First-principles data

HSEsol gives Mn$_{6}$C in No. 162 (remark: without LO-TO splitting) a highest-frequency Γ mode without LO–TO splitting of 767 cm⁻¹.

MACE-MPA-0 (machine-learned potential) predicts that CaZnAsH in R-3m has a G<sub>Hill</sub> of 39.47 GPa, an E<sub>VRH</sub> of 94.69 GPa, an elastic modulus C<sub>11</sub> of 109.0 GPa, an elastic modulus C<sub>12</sub> of 32.62 GPa, an elastic modulus C<sub>13</sub> of 22.43 GPa and an elastic modulus C<sub>33</sub> of 100.8 GPa.